Simulation summary

GaAlNAs (P2221), neutral Ga vacancy, 32-atom cell | r2SCAN meta-GGA (remark: doubtful: the result may have an error that comes from the set-up or the analysis) | average displacement of first-nearest-neighbor atoms away from the defect site: 0.363 angstrom
AsIn₃Se₄Zn (No. 1), neutral selenium-site vacancy (V_Se) (site 4 of 4), 36-atom cell | HSE06 hybrid DFT | average displacement of first-nearest-neighbor atoms away from the defect site: -0.077 angstrom | max. displacement of host atoms: 0.651 angstrom